DFT results

Q: What does r2SCAN meta-GGA give for GdPt4Pb (F-43m)?
A: The maximum magnetic moment on an individual atom is 7.03 μB, the net magnetization is 0.00 T, the spin polarization ratio at the Fermi energy (absolute value) is 0.0 % and the magnetic energy difference ΔE = E_other − E_FM (lowest-energy other order) is -1 meV per magnetic atom.

Task: estimate the r2SCAN meta-GGA result for monoclinic Mo3O3Cl11 (Cm) (remark: the magnetic order is undecided).
Answer: maximum magnetic moment on an individual atom 0.27 μB, net magnetization 0.03 T, spin polarization ratio at the Fermi energy (absolute value) 100 % and magnetic energy difference ΔE = E_other − E_FM (lowest-energy other order) 4 meV per magnetic atom

Q: What does r²SCAN+U give for trigonal FeK2IO6 (P-31c)?
A: The maximum magnetic moment on an individual atom is 4.00 μB, the net magnetization is 0.00 T and the magnetic energy difference ΔE = E_other − E_FM (lowest-energy other order) is -8 meV per magnetic atom.

Q: What does r2SCAN meta-GGA give for hexagonal Fe3TaTiSi (P63mc)?
A: The maximum magnetic moment on an individual atom is 2.04 μB, the net magnetization is 0.00 T, the spin polarization ratio at the Fermi energy (absolute value) is 0.0 % and the magnetic energy difference ΔE = E_other − E_FM (lowest-energy other order) is -8 meV per magnetic atom.

Q: What does r2SCAN meta-GGA give for Sc3Co2ZnIn3 (P-6) (remark: the magnetic order is undecided)?
A: The maximum magnetic moment on an individual atom is 1.13 μB, the net magnetization is 0.05 T, the spin polarization ratio at the Fermi energy (absolute value) is 20 % and the magnetic energy difference ΔE = E_other − E_FM (lowest-energy other order) is -9 meV per magnetic atom.

Q: What does r²SCAN+U give for La3BiFe4O12 (Pm)?
A: The maximum magnetic moment on an individual atom is 3.93 μB, the net magnetization is 0.00 T and the magnetic energy difference ΔE = E_other − E_FM (lowest-energy other order) is -228 meV per magnetic atom.

Q: What does r2SCAN meta-GGA give for tetragonal Fe2TlS2 (I4/mmm)?
A: The maximum magnetic moment on an individual atom is 3.19 μB, the net magnetization is 0.83 T, the spin polarization ratio at the Fermi energy (absolute value) is 100 % and the magnetic energy difference ΔE = E_other − E_FM (lowest-energy other order) is 10 meV per magnetic atom.

Q: What does r2SCAN meta-GGA give for cubic Mn4Ni3CaO12 (Im-3)?
A: The maximum magnetic moment on an individual atom is 2.40 μB, the net magnetization is 0.38 T and the magnetic energy difference ΔE = E_other − E_FM (lowest-energy other order) is -76 meV per magnetic atom.